Calculated properties

r2SCAN run on In₅Mg₄Sn₂ (space group P2/m, no. 10) finished: reflectance dip wavelength = 450 nm, reflectance at the dip = 76 %
r2SCAN run on BGa₃Hf₅ (space group P6₃/mcm, no. 193) finished: per-atom electron population of the occupied Hf(5d) states = 3.0, Hf 5d-band center vs. EF (occupied states) = -1.99 eV, per-atom electron population of the occupied Ga(4s) states = 1.1, Ga 4s-band center vs. EF (occupied states) = -6.49 eV, per-atom electron population of the occupied Ga(4p) states = 2.4, Ga 4p-band center vs. EF (occupied states) = -2.15 eV
r2SCAN run on NaNpF5 (space group C2/c) finished: magnetic moment per atom = 0.4 μB per atom
r2SCAN run on Ba6Sr3Zn (space group P21/m) finished: per-atom electron population of the occupied Ba(5p) states = 6.0, Ba 5p-band center vs. EF (occupied states) = -14.68 eV, per-atom electron population of the occupied Zn(3d) states = 10, Zn 3d-band center vs. EF (occupied states) = -7.13 eV